monoclinic hafnia, complex of Lu substituting for Hf and Ti substituting for Hf, charge +2, spin 3/2, about C1 symmetry, nucleus: Ti with 7 O at 1.83 to 2.21 Å, part of the defect, 2.12 Å from the atom with the most spin by r2SCAN on HSE06 geometries (remark: transition-metal guests' couplings missed their lab check; the orbital term is left out, and may be large; in a test radical the isotropic part was over 25% off the all-electron value) => A_dip(⁴⁷Ti) (A∥ = A_iso + 2A_dip) -0.03 MHz
4H-SiC (P63mc), Ti on Si's site next to interstitial C, 4H polytype, charge -1, spin 1/2, on the quasi-cubic site of Si, about Cs symmetry, nucleus: Ti with 5 C at 1.91 to 2.09 Å, part of the defect, 1.91 Å from the atom with the most spin by r2SCAN on HSE06 geometries (remark: transition-metal guests' couplings missed their lab check; the orbital term is left out, and may be large; in a test radical the isotropic part was over 25% off the all-electron value) => A_dip(⁴⁷Ti) (A∥ = A_iso + 2A_dip) 2.21 MHz
rutile TiO2 (P42/mnm), Ga on Ti's site next to a vacancy of O, charge 0, spin 1/2, about C1 symmetry, nucleus: Ti with 6 O at 1.84 to 2.06 Å, 2.82 Å from the atom with the most spin by HSE (remark: hardly checked against measurements for such a metal; the defect's images may have set the spin's place; the orbital term is left out, and may be large) => A_dip(⁴⁷Ti) (A∥ = A_iso + 2A_dip) -1.23 MHz